Within DFT-LDA, tetragonal CsBaP (No. 129) (remark: doubtful: it includes the strain energy of another functional's geometry) is found to have a formation energy per atom of -0.7 eV atom⁻¹. Within HSE, tetragonal LaLuV<sub>2</sub>O<sub>8</sub> (No. 119) is found to have a mass per unit volume of 5.390 g/cm³, an avg. NN distance r<sub>NN</sub> of 1.811 Å, a cell length a of 7.258 Å, a unit cell dimension c of 6.360 Å and a La-site bond length averaged over the 8 nearest neighbours of 2.466 Å. Within r²SCAN, monoclinic KNaLi<sub>2</sub>Be<sub>4</sub>SbP<sub>3</sub> (No. 8) is found to have a cell volume per atom of 18 Å3/atom. orthorhombic Hf<sub>2</sub>ZrTiN<sub>2</sub> (No. 38) was studied in DFT-LDA, where its average DOS within approximately ±0.2 eV of the Fermi level equals 0.468 states/eV per atom. Within GFN1-xTB (tight binding), β-silicon nitride (+1.12% shear strain between [0001] and [11-20]) is found to have an E<sub>strained</sub> − E<sub>unstrained</sub> of 0.318 meV/atom and a shearing stress (τ) of 0.804 GPa. Within r²SCAN, cubic ordered Mg<sub>0.75</sub>Cd<sub>0.25</sub>Te (No. 215) is found to have a lowest zone-center optical phonon frequency (negative if imaginary) of 46.28 cm^-1, a directionally averaged lattice thermal conductivity κ<sub>L</sub> at 300 K of 7.591 W/(m·K) and an average κ<sub>L</sub> at 300 K (isotopically pure) of 7.820 W/(m·K). Within HSEsol, cubic Sn<sub>7</sub>C (No. 215) is found to have an average DOS within approximately ±0.2 eV of the Fermi level of 0.168 states/eV per atom. Within vdW-DF2, CoBiS4 (C2/m) is found to have a cell volume per atom of 23 Å3/atom. 2H-niobium disulfide (+2% uniaxial strain along [11-20]) was studied in r2SCAN+D3(BJ), where its lowest zone-center optical phonon frequency (negative if imaginary) equals 33.67 cm^-1. Within r²SCAN, BaSrPtO3 (C2/m) (remark: doubtful) is found to have an electron band mass of 0.41 m_0. Within r2SCAN+D3(BJ), orthorhombic antimony trisulfide (No. 31) is found to have a computed minimum vertical band gap of 1.980 eV. When Sb2S3 (Pnma) is measured, the smallest direct gap is 1.72 eV (single crystal, direct, optical absorption). Rb2KCl3 (P-3m1) was studied in HSE06+BSE, where its ground-state direct-exciton binding energy equals 1.130 eV, its spectral position of the lowest-energy bright exciton equals 5.122 eV and its RI at 589 nm (incl. excitons) equals 1.686.